{"formula": "aqueous-phase [Co(C2H4NO2)(H2O)4]+", "case": "octahedral, quartet, ligand bound by 1 O on N and 1 carbonyl O, protonated at amide N; ligand, in any protonation state: acetohydroxamate", "xc": "B3LYP-D4/C-PCM with 12 explicit outer waters", "mean bond length from Co to the ligand's O on N [Å]": 2.046, "mean bond length from Co to the ligand's carbonyl O [Å]": 2.128, "mean Co–O(water) bond distance [angstrom]": 2.149, "no. of H-bonds donated to outer H₂O": 9, "number of hydrogen bonds donated to the solute by outer-shell water molecules": 5}